Computed values

At the rev-vdW-DF2 level, HexSH adsorbed on W(110), with half a layer of O in threefold hollows (2×1) (molecular adsorption, coverage 0.88 nm⁻²) (remark: not checked against measurements; at best metastable, as a reacted form is lower in r2SCAN+rVV10) shows an E_ads (negative for stable adsorption) of -1.42 eV. At the RPA+rSE@PBEsol//r²SCAN+rVV10 level, pyridine adsorbed on Si0.5Ge0.5(100)-(2×1), with one H on each dimer atom (molecular adsorption, coverage 0.82 nm⁻²) (remark: not checked against measurements; one random arrangement of the alloy) shows an E_ads (negative for stable adsorption) of -0.33 eV. According to RPBE-D3//r²SCAN+rVV10, BuOH adsorbed on bare monoclinic WO3(001) (molecular adsorption, coverage 0.92 nm⁻²) has an E_ads (negative for stable adsorption) of -1.09 eV. At the r²SCAN+rVV10//rev-vdW-DF2 level, CH4 adsorbed on RhSi(011) (MnP type, b < a < c setting) with Si termination (remark: the same calculation in rev-vdW-DF2 missed its lab check) shows an adsorption energy (negative values indicate binding) of -0.18 eV. According to rev-vdW-DF2//r²SCAN+rVV10, Zr(NMe2)4 adsorbed on amorphous Al2O3 with 7.2 F per nm² (molecular adsorption, coverage 0.45 nm⁻²) (remark: not checked against measurements; one small patch, and a learned potential made the glass; the surface is metastable, as it has a lower form; a bond of the surface opens) has an E_ads (negative for stable adsorption) of -2.78 eV. At the RPBE//rev-vdW-DF2 level, atomic Cl adsorbed on Si-terminated ZrSi2(021) (axes c < a < b) (remark: the same calculation in rev-vdW-DF2 missed its lab check) shows an adsorption energy (negative values indicate binding) of -3.43 eV and an energy of formation from HCl(g) and H2(g) of -1.23 eV. According to optB88-vdW//rev-vdW-DF2, MoOI3 on Mo(110) with 8.0 preadsorbed O atoms per nm² (surface cell area 1.12 nm²) (remark: the same calculation in rev-vdW-DF2 missed its lab check on clean surfaces; the layer rearranges into a higher form than its reference, and a lower one may exist) has an adsorption energy (negative values indicate binding) of -4.44 eV. According to rev-vdW-DF2, 1,3-butadiene adsorbed on bare Cu(111) (molecular adsorption, coverage 1.14 nm⁻²) (remark: the same calculation in r2SCAN+rVV10 missed its lab check) has an E_ads (negative for stable adsorption) of -0.77 eV. At the RPBE//rev-vdW-DF2 level, the CuCl adsorbate on the Al termination of θ-CuAl2(001) with an existing chlorine adlayer of 8.2 atoms nm⁻² (surface cell area 1.46 nm²) (remark: the same calculation in rev-vdW-DF2 missed its lab check on clean surfaces; the surface itself rearranges; an adsorbed state may be short-lived; it may split as it lands) shows an adsorption energy (negative values indicate binding) of -0.77 eV and an adsorption energy difference from the bare surface (positive if weaker) of 1.96 eV. At the rev-vdW-DF2 level, CH2NH(ads) on nitrogen-terminated ε-TaN(10-11) (remark: this method missed its lab check) shows an adsorption energy (negative values indicate binding) of -3.33 eV and a formation energy relative to CH4(g), NH3(g) and H2(g) of -0.93 eV. At the rev-vdW-DF2 level, NH on an otherwise clean Ir(111) surface (molecular adsorption, coverage 0.98 nm⁻²) (remark: the same calculation in r2SCAN+rVV10 missed its lab check) shows an E_ads (negative for stable adsorption) of -4.70 eV. According to optB88-vdW//rev-vdW-DF2, CH3NCH2 adsorbed on the Si-terminated NbSi2(10-12) surface (remark: the same calculation in rev-vdW-DF2 missed its lab check) has an adsorption energy (negative values indicate binding) of -1.84 eV and a formation energy relative to CH4(g), NH3(g) and H2(g) of 1.21 eV.